Calculated properties

- aqueous equilibrium [In(H2O)6]³⁺ + C6H5O7³⁻ ⇌ [In(C6H5O7)(H2O)3] + 3 H2O, ligand, in any protonation state: citrate: ωB97M-V/SMD//B3LYP-D4 with no outer waters (remark: this method missed its lab check; the method's mean absolute error on like measurements is 8.1 log units) log K for binding at 25 °C 30.0, standard-state reaction Gibbs free energy (25 °C) -171.4 kJ mol⁻¹
- ligand-exchange equilibrium [Cd(H<sub>2</sub>O)<sub>7</sub>]²⁺ + C<sub>2</sub>H<sub>8</sub>N<sub>2</sub> ⇌ [Cd(C<sub>2</sub>H<sub>8</sub>N<sub>2</sub>)(H<sub>2</sub>O)<sub>4</sub>]²⁺ + 3 H<sub>2</sub>O in water, ligand, in any protonation state: ethylenediamine: ωB97M-V/SMD//B3LYP-D4 with no outer waters (remark: this method missed its lab check; the method's mean absolute error on like measurements is 8.1 log units) log K for binding at 25 °C 11.8, standard-state reaction Gibbs free energy (25 °C) -67.6 kJ mol⁻¹
- ligand-exchange equilibrium [Ni(H<sub>2</sub>O)<sub>6</sub>]²⁺ + C<sub>2</sub>H<sub>8</sub>N<sub>2</sub> ⇌ [Ni(C<sub>2</sub>H<sub>8</sub>N<sub>2</sub>)(H<sub>2</sub>O)<sub>4</sub>]²⁺ + 2 H<sub>2</sub>O in water, ligand, in any protonation state: ethylenediamine: LC-ωPBE-D3(BJ)/SMD//B3LYP-D4 with no outer waters (remark: the same calculation in ωB97M-V/SMD missed its lab check; the method's mean absolute error on like measurements is 8.8 log units) log K for binding at 25 °C 16.8
- solution-phase equilibrium C<sub>4</sub>H<sub>4</sub>O<sub>4</sub>²⁻ + [Cu(H<sub>2</sub>O)<sub>6</sub>]²⁺ ⇌ [Cu(C<sub>4</sub>H<sub>4</sub>O<sub>4</sub>)(H<sub>2</sub>O)<sub>5</sub>]⁰ + H<sub>2</sub>O (solvent: water), ligand, in any protonation state: succinate: r2SCAN-D4/SMD//B3LYP-D4 with 12 explicit outer waters (remark: the same calculation in ωB97M-V/SMD missed its lab check; the method's mean absolute error on like measurements is 1.9 log units) log K for binding at 25 °C 7.5
- reaction of [Cu(C<sub>2</sub>H<sub>3</sub>O<sub>2</sub>)(H<sub>2</sub>O)<sub>5</sub>]⁺ with C<sub>2</sub>H<sub>3</sub>O<sub>2</sub>⁻ in water yielding dissolved [Cu(C<sub>2</sub>H<sub>3</sub>O<sub>2</sub>)<sub>2</sub>(H<sub>2</sub>O)<sub>3</sub>] plus 2 H<sub>2</sub>O, ligand, in any protonation state: acetate: PBE0-D3(BJ)/SMD//B3LYP-D4 with no outer waters (remark: the same calculation in ωB97M-V/SMD missed its lab check; the method's mean absolute error on like measurements is 8.8 log units) log K for binding at 25 °C 8.6
- reaction [Ga(H<sub>2</sub>O)<sub>6</sub>]³⁺ + NO<sub>3</sub>⁻ ⇌ [Ga(NO<sub>3</sub>)(H<sub>2</sub>O)<sub>5</sub>]²⁺ + H<sub>2</sub>O in aqueous solution, ligand, in any protonation state: nitrate: ωB97M-V/SMD//B3LYP-D4 with 12 explicit outer waters (remark: this method missed its lab check; the method's mean absolute error on like measurements is 1.8 log units) log K for binding at 25 °C -0.9, standard-state reaction Gibbs free energy (25 °C) 5.1 kJ mol⁻¹
- [Ti(H<sub>2</sub>O)<sub>6</sub>]³⁺(aq) + NH<sub>3</sub>(aq) ⇌ [Ti(NH<sub>3</sub>)(H<sub>2</sub>O)<sub>5</sub>]³⁺(aq) + H<sub>2</sub>O: PBE0-D3(BJ)/SMD//B3LYP-D4 with no outer waters (remark: the same calculation in ωB97M-V/SMD missed its lab check; the method's mean absolute error on like measurements is 8.8 log units) log K for binding at 25 °C 5.2
- [Sn(H<sub>2</sub>O)<sub>5</sub>]²⁺ + C<sub>2</sub>H<sub>7</sub>NO ⇌ [Sn(C<sub>2</sub>H<sub>8</sub>NO)(OH)(H<sub>2</sub>O)<sub>3</sub>]²⁺ + H<sub>2</sub>O in water, ligand, in any protonation state: ethanolamine: LC-ωPBE-D3(BJ)/SMD//B3LYP-D4 with no outer waters (remark: the same calculation in ωB97M-V/SMD missed its lab check; the method's mean absolute error on like measurements is 8.8 log units) log K for binding at 25 °C 8.9
- [SbF<sub>3</sub>(H<sub>2</sub>O)<sub>2</sub>] + F⁻ = [SbF<sub>4</sub>(H<sub>2</sub>O)]⁻ + H<sub>2</sub>O in water: ωB97M-V/C-PCM//B3LYP-D4 with no outer waters (remark: the same calculation in ωB97M-V/SMD missed its lab check) log K for binding at 25 °C 15.0
- [Cu(H<sub>2</sub>O)<sub>6</sub>]²⁺(aq) + I⁻(aq) ⇌ [CuI(H<sub>2</sub>O)<sub>4</sub>]⁺(aq) + 2 H<sub>2</sub>O: ωB97M-V/SMD//B3LYP-D4 with 12 explicit outer waters (remark: this method missed its lab check; the method's mean absolute error on like measurements is 1.8 log units) log K for binding at 25 °C 1.2, standard-state reaction Gibbs free energy (25 °C) -6.6 kJ mol⁻¹
- the aqueous equilibrium [Bi(H2O)8]³⁺ + C2H8N2 ⇌ [Bi(C2H8N2)(H2O)5]³⁺ + 3 H2O, ligand, in any protonation state: ethylenediamine: DLPNO-CCSD(T)/CBS//B3LYP-D4 plus ωB97M-V/SMD solvation with no outer waters (remark: the same calculation in ωB97M-V/SMD missed its lab check; the method's mean absolute error on like measurements is 9.5 log units) log K for binding at 25 °C 15.9
- the aqueous equilibrium [In(C2H7NO)(H2O)4]³⁺ + C2H7NO ⇌ [In(C2H7NO)2(H2O)2]³⁺ + 2 H2O, ligand, in any protonation state: ethanolamine: r2SCAN-D4/SMD//B3LYP-D4 with 12 explicit outer waters (remark: the same calculation in ωB97M-V/SMD missed its lab check; the method's mean absolute error on like measurements is 1.9 log units; a structure keeps a stray imaginary mode) log K for binding at 25 °C 2.9
- reaction [Cu(H<sub>2</sub>PO<sub>4</sub>)(H<sub>2</sub>O)<sub>5</sub>]⁺ + H<sub>2</sub>PO<sub>4</sub>⁻ ⇌ [Cu(H<sub>2</sub>PO<sub>4</sub>)<sub>2</sub>(H<sub>2</sub>O)<sub>4</sub>] + H<sub>2</sub>O in water, ligand, in any protonation state: phosphate: PBE0-D3(BJ)/SMD//B3LYP-D4 with no outer waters (remark: the same calculation in ωB97M-V/SMD missed its lab check; the method's mean absolute error on like measurements is 8.8 log units) log K for binding at 25 °C 8.4
- [Pb(H<sub>2</sub>O)<sub>6</sub>]²⁺ + C<sub>2</sub>O<sub>4</sub>²⁻ = [Pb(C<sub>2</sub>O<sub>4</sub>)(H<sub>2</sub>O)<sub>3</sub>] + 3 H<sub>2</sub>O (aqueous), ligand, in any protonation state: oxalate: r2SCAN-D4/SMD//B3LYP-D4 with 12 explicit outer waters (remark: the same calculation in ωB97M-V/SMD missed its lab check; the method's mean absolute error on like measurements is 1.9 log units) log K for binding at 25 °C 8.1
- the aqueous equilibrium [In(H2O)6]³⁺ + C4H4NO2⁻ ⇌ [In(C4H4NO2)(H2O)5]²⁺ + H2O, ligand, in any protonation state: succinimidate: r2SCAN-D4/SMD//B3LYP-D4 with no outer waters (remark: the same calculation in ωB97M-V/SMD missed its lab check; the method's mean absolute error on like measurements is 8.8 log units) log K for binding at 25 °C 16.5
- aqueous-phase conversion of [Sc(H<sub>2</sub>O)<sub>7</sub>]³⁺ to [Sc(H<sub>3</sub>SiO<sub>4</sub>)(H<sub>2</sub>O)<sub>5</sub>]²⁺ by uptake of H<sub>3</sub>SiO<sub>4</sub>⁻ and loss of 2 H<sub>2</sub>O, ligand, in any protonation state: silicate: ωB97M-V/C-PCM//B3LYP-D4 with no outer waters (remark: the same calculation in ωB97M-V/SMD missed its lab check) log K for binding at 25 °C 29.4
- [Cu(H<sub>2</sub>O)<sub>6</sub>]²⁺ + C<sub>2</sub>H<sub>4</sub>N<sub>4</sub> ⇌ [Cu(C<sub>2</sub>H<sub>4</sub>N<sub>4</sub>)(H<sub>2</sub>O)<sub>5</sub>]²⁺ + H<sub>2</sub>O in water, ligand, in any protonation state: 3-amino-1,2,4-triazole: ωB97M-V/SMD//B3LYP-D4 with no outer waters (remark: this method missed its lab check; the method's mean absolute error on like measurements is 8.1 log units) log K for binding at 25 °C 5.2, standard-state reaction Gibbs free energy (25 °C) -29.9 kJ mol⁻¹
- the aqueous equilibrium [Cu(HO2)(H2O)4]⁺ + HO2⁻ ⇌ [Cu(HO2)2(H2O)3] + H2O, ligand, in any protonation state: peroxide: PBE0-D3(BJ)/SMD//B3LYP-D4 with 12 explicit outer waters (remark: the same calculation in ωB97M-V/SMD missed its lab check; the method's mean absolute error on like measurements is 2.2 log units) log K for binding at 25 °C 3.6
- [Fe(NH<sub>3</sub>)<sub>4</sub>(H<sub>2</sub>O)<sub>2</sub>]³⁺(aq) + NH<sub>3</sub>(aq) ⇌ [Fe(NH<sub>3</sub>)<sub>5</sub>(H<sub>2</sub>O)]³⁺(aq) + H<sub>2</sub>O: r2SCAN-D4/SMD//B3LYP-D4 with 12 explicit outer waters (remark: the same calculation in ωB97M-V/SMD missed its lab check; the method's mean absolute error on like measurements is 1.9 log units) log K for binding at 25 °C 3.8
- aqueous complexation reaction [In(H<sub>2</sub>O)<sub>6</sub>]³⁺ + C<sub>4</sub>H<sub>4</sub>O<sub>4</sub>²⁻ = [In(C<sub>4</sub>H<sub>4</sub>O<sub>4</sub>)(H<sub>2</sub>O)<sub>5</sub>]⁺ + H<sub>2</sub>O, ligand, in any protonation state: succinate: ωB97M-V/SMD//B3LYP-D4 with 12 explicit outer waters (remark: this method missed its lab check; the method's mean absolute error on like measurements is 1.8 log units) log K for binding at 25 °C 8.3, standard-state reaction Gibbs free energy (25 °C) -47.4 kJ mol⁻¹
- the aqueous equilibrium [Cr(H2O)6]³⁺ + C4H4O6²⁻ ⇌ [Cr(C4H4O6)(H2O)4]⁺ + 2 H2O, ligand, in any protonation state: L-tartrate: PBE0-D3(BJ)/SMD//B3LYP-D4 with 12 explicit outer waters (remark: the same calculation in ωB97M-V/SMD missed its lab check; the method's mean absolute error on like measurements is 2.2 log units) log K for binding at 25 °C 10.4
- aqueous ligand substitution [CoCl<sub>5</sub>(H<sub>2</sub>O)]²⁻ + Cl⁻ → [CoCl<sub>6</sub>]³⁻ + H<sub>2</sub>O: PBE0-D3(BJ)/SMD//B3LYP-D4 with no outer waters (remark: the same calculation in ωB97M-V/SMD missed its lab check; the method's mean absolute error on like measurements is 8.8 log units; a closed shell was kept, though an open one is lower; a species may have a lower form) log K for binding at 25 °C -6.2
- reaction [Co(H<sub>2</sub>O<sub>2</sub>)(O<sub>2</sub>)(H<sub>2</sub>O)<sub>4</sub>]⁺ + HO<sub>2</sub>⁻ ⇌ [Co(HO<sub>2</sub>)(H<sub>2</sub>O<sub>2</sub>)(O<sub>2</sub>)(H<sub>2</sub>O)<sub>3</sub>] + H<sub>2</sub>O in water, ligand, in any protonation state: peroxide: PBE0-D3(BJ)/SMD//B3LYP-D4 with no outer waters (remark: the same calculation in ωB97M-V/SMD missed its lab check; the method's mean absolute error on like measurements is 8.8 log units; a ligand is largely a radical, so the oxidation state is only formal) log K for binding at 25 °C 11.1
- complexation equilibrium [TiCl<sub>2</sub>(H<sub>2</sub>O)<sub>4</sub>]²⁺ + Cl⁻ ⇌ [TiCl<sub>3</sub>(H<sub>2</sub>O)<sub>3</sub>]⁺ + H<sub>2</sub>O in water: DLPNO-CCSD(T)/CBS//B3LYP-D4 plus ωB97M-V/SMD solvation with no outer waters (remark: the same calculation in ωB97M-V/SMD missed its lab check; the method's mean absolute error on like measurements is 9.5 log units) log K for binding at 25 °C 17.1
- [Al(H<sub>2</sub>O)<sub>6</sub>]³⁺(aq) + C<sub>2</sub>H<sub>6</sub>O<sub>2</sub>(aq) ⇌ [Al(C<sub>2</sub>H<sub>6</sub>O<sub>2</sub>)(H<sub>2</sub>O)<sub>5</sub>]³⁺(aq) + H<sub>2</sub>O, ligand, in any protonation state: ethylene glycol: r2SCAN-D4/SMD//B3LYP-D4 with no outer waters (remark: the same calculation in ωB97M-V/SMD missed its lab check; the method's mean absolute error on like measurements is 8.8 log units) log K for binding at 25 °C 1.2
- reaction [In(H<sub>2</sub>O)<sub>6</sub>]³⁺ + C<sub>3</sub>H<sub>6</sub>NO<sub>2</sub>⁻ ⇌ [In(C<sub>3</sub>H<sub>7</sub>NO<sub>2</sub>)(OH)(H<sub>2</sub>O)<sub>4</sub>]²⁺ + H<sub>2</sub>O in aqueous solution, ligand, in any protonation state: β-alaninate: PBE0-D3(BJ)/SMD//B3LYP-D4 with no outer waters (remark: the same calculation in ωB97M-V/SMD missed its lab check; the method's mean absolute error on like measurements is 8.8 log units) log K for binding at 25 °C 20.7
- reaction [Ru(H<sub>2</sub>O)<sub>6</sub>]²⁺ + C<sub>2</sub>H<sub>4</sub>NO<sub>2</sub>⁻ ⇌ [Ru(C<sub>2</sub>H<sub>4</sub>NO<sub>2</sub>)(H<sub>2</sub>O)<sub>4</sub>]⁺ + 2 H<sub>2</sub>O in aqueous solution, ligand, in any protonation state: glycinate: ωB97M-V/C-PCM//B3LYP-D4 with no outer waters (remark: the same calculation in ωB97M-V/SMD missed its lab check) log K for binding at 25 °C 22.7
- aqueous-phase conversion of [Bi(NH<sub>3</sub>)<sub>4</sub>(H<sub>2</sub>O)<sub>4</sub>]³⁺ to [Bi(NH<sub>3</sub>)<sub>5</sub>(H<sub>2</sub>O)<sub>2</sub>]³⁺ by uptake of neutral NH<sub>3</sub> and loss of 2 H<sub>2</sub>O: r2SCAN-D4/SMD//B3LYP-D4 with no outer waters (remark: the same calculation in ωB97M-V/SMD missed its lab check; the method's mean absolute error on like measurements is 8.8 log units) log K for binding at 25 °C 2.3
- aqueous equilibrium [Zr(H2O)8]⁴⁺ + F⁻ ⇌ [ZrF(H2O)7]³⁺ + H2O: LC-ωPBE-D3(BJ)/SMD//B3LYP-D4 with no outer waters (remark: the same calculation in ωB97M-V/SMD missed its lab check; the method's mean absolute error on like measurements is 8.8 log units) log K for binding at 25 °C 26.3
- aqueous complexation reaction [Cr(H<sub>2</sub>O)<sub>6</sub>]³⁺ + HPO<sub>4</sub>²⁻ = [Cr(HPO<sub>4</sub>)(H<sub>2</sub>O)<sub>5</sub>]⁺ + H<sub>2</sub>O, ligand, in any protonation state: phosphate: ωB97M-V/SMD//B3LYP-D4 with no outer waters (remark: this method missed its lab check; the method's mean absolute error on like measurements is 8.1 log units) log K for binding at 25 °C 25.4, standard-state reaction Gibbs free energy (25 °C) -145.3 kJ mol⁻¹
- aqueous-phase conversion of [In(H<sub>2</sub>O)<sub>6</sub>]³⁺ to [In(C<sub>2</sub>H<sub>3</sub>O<sub>3</sub>)(H<sub>2</sub>O)<sub>4</sub>]²⁺ by uptake of C<sub>2</sub>H<sub>3</sub>O<sub>3</sub>⁻ and loss of 2 H<sub>2</sub>O, ligand, in any protonation state: glycolate: PBE0-D3(BJ)/SMD//B3LYP-D4 with 12 explicit outer waters (remark: the same calculation in ωB97M-V/SMD missed its lab check; the method's mean absolute error on like measurements is 2.2 log units) log K for binding at 25 °C 5.6
- reaction of the [Ga(C<sub>6</sub>H<sub>4</sub>O<sub>2</sub>)(H<sub>2</sub>O)<sub>4</sub>]⁺ cation with the C<sub>6</sub>H<sub>4</sub>O<sub>2</sub>²⁻ dianion in water to produce [Ga(C<sub>6</sub>H<sub>4</sub>O<sub>2</sub>)<sub>2</sub>(H<sub>2</sub>O)]⁻ plus 3 H<sub>2</sub>O, ligand, in any protonation state: catecholate: ωB97M-V/C-PCM//B3LYP-D4 with no outer waters (remark: the same calculation in ωB97M-V/SMD missed its lab check) log K for binding at 25 °C 46.3